* Cl-substituted α-Al2O3(1-102) (initially bare, 1.6 O replaced per nm², 2 Cl per replaced O), reaction O(surface) + 2 HCl(g) → 2 Cl(surface) + H2O(g), 1.22 nm² cell: rev-vdW-DF2//r2SCAN+rVV10 (remark: not checked against measurements; a rebuilt layer, which a real surface needn't reach) mean reaction energy between zero coverage and this coverage -1.20 eV, ΔEr averaged over the coverage interval starting at 0.8 nm⁻² and ending at this coverage -1.38 eV
* amorphous In-Ga-O with In:Ga = 3:1, In atom (bonded to 6 O; to 5 O without the defect; 2.80 Å from the defect) at interstitial H (charge -1; as a hydroxyl; nearest metals Ga at 2.3 Å, In at 2.7 Å, In at 2.8 Å, In at 2.9 Å and In at 3.1 Å): LAK on r2SCAN geometries (remark: such values missed their lab check, which had only other elements; a learned potential made the glass; metals trap two of the electrons, and in HSE06 such forms are almost never as stable as charge +1; includes a lasting rearrangement of the glass) indium-115 quadrupolar coupling C_Q 148 MHz